Calculated properties

## K2CdSnS4 in I-4, at 2 GPa
r²SCAN results
lowest optical-branch frequency at the BZ center (negative for an imaginary mode): 57.06 cm-1
mean electronic dielectric constant ε∞: 4.379
long-wavelength refractive index n∞ averaged over polarisation directions: 2.093
refractive index difference ne − no: -0.124

## F1 La1 Te1 in P4/nmm
PET-OMAD-S (machine-learned potential) results
lowest optical-branch frequency at the BZ center (negative for an imaginary mode): 77.19 cm-1

## Ba2 La2 O5 in C2/m
HSE06 results
lowest optical-branch frequency at the BZ center (negative for an imaginary mode): 67.61 cm-1

## O7 Sn2 Sr3 in Cmmm
rigid-ion Morse (force field) results
lowest optical-branch frequency at the BZ center (negative for an imaginary mode): -34.48 cm-1

## Al2 Ru3 Ti1 in Cmmm
HSE06 results
lowest optical-branch frequency at the BZ center (negative for an imaginary mode): 139.6 cm-1

## Ga3 O7 V1 in R3m, biaxially strained by +1% in the (11-20) plane
GGA-PBEsol results
lowest optical-branch frequency at the BZ center (negative for an imaginary mode): 38.55 cm-1
mean electronic dielectric constant ε∞: 4.226
long-wavelength refractive index n∞ averaged over polarisation directions: 2.056

## ordered PbS0.8Te0.2 in R-3m
r²SCAN results
lowest optical-branch frequency at the BZ center (negative for an imaginary mode): 12.10 cm-1

## Cd1 O3 Sr2 in Imm2, biaxially strained by +0.8% in the (001) plane
GGA-PBEsol results
lowest optical-branch frequency at the BZ center (negative for an imaginary mode): 28.23 cm-1

## H6 Ru1 Sr2 in Fm-3m, +3% equibiaxial strain in (001), other strain components zero
r2SCAN+D3(BJ)-ATM results
lowest optical-branch frequency at the BZ center (negative for an imaginary mode): 124.1 cm-1
mean electronic dielectric constant ε∞: 3.935
long-wavelength refractive index n∞ averaged over polarisation directions: 1.984
refractive index difference ne − no: -0.008

## Y3CuSnS7 in P63
GGA-PBEsol results
lowest optical-branch frequency at the BZ center (negative for an imaginary mode): 54.14 cm-1

## S4 Te2 Zr3 in P3m1, biaxially strained by -1% in the (0001) plane
rVV10 results
lowest optical-branch frequency at the BZ center (negative for an imaginary mode): 20.47 cm-1

## Cu1 N1 Y3 in Pm-3m
GGA-PBEsol results
lowest optical-branch frequency at the BZ center (negative for an imaginary mode): 63.79 cm-1

## CaAuHg3 in I4mm
GGA-PBEsol results
lowest optical-branch frequency at the BZ center (negative for an imaginary mode): 34.96 cm-1

## Ag1 As1 La1 in P63/mmc
HSE06 results
lowest optical-branch frequency at the BZ center (negative for an imaginary mode): 55.97 cm-1

## Sn3 Te8 Zr1 in R-3m
r2SCAN+D3(BJ) results
lowest optical-branch frequency at the BZ center (negative for an imaginary mode): 18.12 cm-1

## Hf1 O6 Pb2 Sn1 in R3
r²SCAN results
lowest optical-branch frequency at the BZ center (negative for an imaginary mode): 85.09 cm-1
mean electronic dielectric constant ε∞: 4.274
long-wavelength refractive index n∞ averaged over polarisation directions: 2.067
refractive index difference ne − no: -0.108